First-principles data

clean (111) surface of copper, surface Cu atom (bonded to 9 Cu, and to Si of the adsorbate; level with the adsorbate-free surface's top heavy atom) beside intact adsorbed SiCl3, θ = 1.14 nm⁻²
functional: r²SCAN ΔSCF on r²SCAN+rVV10 geometries
remark: its lab check passed, but had no case like this
core-level Cu 2p3/2 binding energy (from the Fermi level, calibrated to one measured line): 933.23 eV
core-level Cu 2p3/2 binding-energy shift (relative to the substrate's own line): 0.43 eV
initial-state part of the Cu 2p3/2 shift (relative to the substrate's own line): 0.61 eV
final-state (screening) part of the Cu 2p3/2 shift (relative to the substrate's own line): -0.18 eV